O2(ads) on Ru(0001) with an initial acetylacetonate coverage of 1.9 per nm², 1.59 nm² cell, acac: acetylacetonate
functional: r2SCAN+rVV10//rev-vdW-DF2
remark: the same calculation in rev-vdW-DF2 missed its lab check on clean surfaces; an adsorbed state may be short-lived
adsorption energy (negative values indicate binding): -2.48 eV

aniline adsorbed on amorphous SiO2 with 4.1 OH per nm², coverage 0.69 per nm², intact
functional: r2SCAN+rVV10
remark: this method missed its lab check; one small patch, and a learned potential made the glass; the surface is metastable, as it has a lower form
E_ads (negative for stable adsorption): -1.13 eV

HfCp2Me2 adsorbed on Si(100)-(2×1), with one Cl on each dimer atom, coverage 0.85 per nm², intact
functional: ωB97M-V//r2SCAN+rVV10
remark: not checked against measurements; at best metastable, as a reacted form is lower in r2SCAN+rVV10
E_ads (negative for stable adsorption): -0.60 eV

BiPh3 adsorbed on hydroxylated α-Al2O3(0001), with 15.3 bridging OH per nm², coverage 0.73 per nm², intact
functional: ωB97M-V//r2SCAN+rVV10
remark: not checked against measurements
E_ads (negative for stable adsorption): -1.25 eV

Mo(CO)6 on the hydroxylated (-111) facet of monoclinic-phase HfO2 bearing both terminal (2.3 nm⁻²) and bridging (2.3 nm⁻²) OH, coverage 0.76 per nm², intact
functional: RPBE-D3//r2SCAN+rVV10
remark: not checked against measurements; a bond of the surface opens
E_ads (negative for stable adsorption): -0.38 eV